Calculated properties

Calculations on Ar_{i} in C-type lanthanum oxide with HSE06 yield a nearest-neighbor Ar-O distance (charge state 0) of 2.76 Å and a nearest-neighbor Ar-O distance (charge state -1) of 2.74 Å.